r²SCAN+rVV10 gives RbK6O2 [P-1] a net moment of 0.00 μB per atom.